Simulation summary

Ba7PbSi4O16 (space group Pm) by WC (remark: doubtful: it includes the strain energy of another functional's geometry) => ΔE$_{mix}$ vs. Pnma Ba$_{2}$SiO$_{4}$ and Pnma Pb$_{2}$SiO$_{4}$ -2.007 meV per atom